| compound | case | theory | integrated spin density summed over all Cr sites [electrons] | integrated spin density summed over all Ga sites [electrons] | integrated spin density summed over all P sites [electrons] |
|---|---|---|---|---|---|
| zinc-blende GaP | chromium-for-gallium substitution (CrGa), S = 3/2 center, net charge 0, symmetry ~C3v | PBEsol on HSE06 geometries | 2.99 | 0.18 | -0.17 |